First-principles data

[r2SCAN+rVV10] MgPo in P63mc, (10-10) surface: valence band maximum below the vacuum level = 5.71 eV
[DFT (r2SCAN)] PdPt4S5 in Cccm, (151) surface: valence band maximum below the vacuum level = 5.66 eV
[DFT (r2SCAN)] Sr₂CdIrO₆ in P2₁/c, (0 1 1) facet: valence band maximum below the vacuum level = 4.23 eV
[DFT (r2SCAN)] ZnInON in P3m1, (11-20) facet: valence band maximum below the vacuum level = 5.49 eV
[r2SCAN+rVV10] CuTeSeI in P21/c, (001) surface: valence band maximum below the vacuum level = 5.48 eV
[r2SCAN+U] Ni2SiO4 in Fd-3m, (100) surface: valence band maximum below the vacuum level = 6.82 eV
[r2SCAN+rVV10] ZnN2O2F4 in C2/m, (100) surface: valence band maximum below the vacuum level = 6.05 eV
[r2SCAN+rVV10] γ-CuI in F-43m, (100) surface: valence band maximum below the vacuum level = 5.21 eV [measured: CuI (F-43m): ionisation energy = 6 eV (photoemission threshold)]